Si(111) surface with every top-layer atom capped by a single Cl, recoil ejection of Cl from the surface, kick 25° from the outward normal at a random open azimuth to the Cl atom, which has 1 Cl-Si bond to the surface and is outermost, 1.15 nm² cell at 0 K by DFT (r2SCAN) (remark: Bader's method divides the host's own bonds unreliably) → mean Bader charge of the Si bonded to it (before the kick) 0.76 e